Q: What does rev-vdW-DF2 give for the (001) surface plane of Nb5S2 (I4/mmm, #139)?
A: The surface energy per unit area is 0.36 J/m^2.

Q: What does r2SCAN+rVV10 give for MgSHI (P63mc, #186)?
A: The mass per unit volume is 3.37 g/cm3, the energy relative to competing phases is 20 meV atom⁻¹ and the atomisation energy per atom is 3.10 eV atom⁻¹.